First-principles data

harmonic transition-state theory on r2SCAN+rVV10//rev-vdW-DF2 run on the reaction Ru(EtCp)(dmpd)* + O* → Ru(EtCp)* + CH3C(CH2)CHC(CH3)CH2O* on Ru(0001), dmpd: 2,4-dimethylpentadienyl (remark: the same calculation in rev-vdW-DF2 missed its lab check on barriers; an adsorbed state has a lower form, perhaps behind a barrier; the path may rise further; a lower path, on which other bonds change too, may exist; only an estimate, as no saddle converged) finished: log10 of the forward rate constant in s⁻¹ at 200 °C, per site at unit coverages = -2.4, log10 of the forward rate constant in s⁻¹ at 300 °C, per site at unit coverages = 0.1, log10 of the forward rate constant in s⁻¹ at 400 °C, per site at unit coverages = 1.9
harmonic transition-state theory on optB88-vdW//rev-vdW-DF2 run on the reaction CH2C(C)O* + O* → CHC(C)O* + OH* on Mo(110) (remark: the same calculation in rev-vdW-DF2 missed its lab check on barriers) finished: log10 of the forward rate constant in s⁻¹ at 200 °C, per site at unit coverages = -5.6, log10 of the forward rate constant in s⁻¹ at 300 °C, per site at unit coverages = -2.4, log10 of the forward rate constant in s⁻¹ at 400 °C, per site at unit coverages = -0.1, log10 of the reverse rate coefficient in s⁻¹ per surface site at 300 °C, for unit coverages of the reacting species = 8.5